First-principles data

## Cd2 Ge1 O6 Si1 [P2₁/c]
MACE-MPA-0 (machine-learned potential) results
modulus of rigidity (Hill average): 103.8 GPa
aggregate Young's modulus Y (VRH): 265.1 GPa
highest Γ-point phonon frequency of the simulation cell: 723.7 cm^-1
Poisson's ratio (Hill): 0.278
vL (polycrystal): 6.983 km s⁻¹
polycrystalline shear wave velocity: 3.874 km s⁻¹

## Mo1 S1 Te1, point defect Bi_Te in a sheet, substitution level 1/12
HSE06 results
calculated maximum bandgap in the neighbourhood of the Fermi energy: 1.140 eV
maximum spin magnetic moment on a single atom: 0.084 μ_B

## Hf1 Re2 (101̄0) surface [P6₃/mmc], 9.0 Å thick film
PBEsol results
average nearest-neighbour interatomic distance: 2.666 Å
slab thickness between the outermost nuclei: 7.294 Å
shortest nearest-neighbor distance: 2.496 Å

## L12 AlFe₃ [Pm3̄m]
PBEsol results
lattice parameter a: 3.599 Å

## InAlB4N6 [Cm]
PBE results
remark: doubtful: it includes the strain energy of another functional's geometry
formation energy: -0.58 eV per atom

## CsCl-type RbI [Pm-3m], Ba substituting for Rb, 1 in 16
PBEsol+D3 results
remark: doubtful
net spin magnetization integrated over the cell: 0.250 μ_B
maximum spin magnetic moment on a single atom: 0.028 μ_B

## rutile GeO2 [P42/mnm], N substituting for O, 1 in 16
r2SCAN results
lattice parameter a: 4.428 Å
c: 2.887 Å
avg. dopant–NN distance (3 neighbors): 1.921 Å
volumetric strain based on volume per atom: 0.950 %

## moncheite (PtTe₂)
PBE results
lattice parameter a: 4.086 Å
c: 5.379 Å
ρ_calc: 9.614 g/cm^3
average nearest-neighbour interatomic distance: 2.724 Å
shortest nearest-neighbor distance: 2.724 Å
experiment: a = 4, c = 5.19 Å (hexagonal), density 10.16 g/cm³ (moncheite)

## As1 Li3 (111) surface [Pm3̄m], 4.5 Å thick film
PBEsol results
remark: doubtful: the gap is so narrow that the bands may be crossed or inverted
calculated band gap: 0.03 eV

## hcp Ni (0001) surface, 18.4 Å thick film
revPBE results
total magnetic moment per atom: 0.65 μ_B/atom

## Mg2 O3 Zn1 (001) surface [C2/m], 17.0 Å thick film
PBEsol results
γ_surf: 1.44 J/m2

## As3 Ga2 In1 (112̄0) surface [P3m1], 4.1 Å thick film
optB88-vdW results
IP: 5.23 eV

## FeCoPtNi [P4mm], (110) surface, 7.3 Å film
PBE results
N(E) within ~0.2 eV of EF: 0.994 states/eV per atom
spin polarization near EF: -57.54 %
maximum spin magnetic moment on a single atom: 3.085 μ_B

## Sn2SSe3 [Cm]
PBEsol+D3 results
calculated Eg (direct): 0.934 eV

## O3 S3 W2 [Fmmm]
r2SCAN results
N(E) within ~0.4 eV of EF: 0.273 states/eV per atom

## R-Nb₂O₅ (100) surface [C2/m], 19.4 Å thick film
HSE06@PBE results
calculated band gap: 3.38 eV
experiment: Nb2O5 (phase not stated): band gap 3.4 eV (n-type)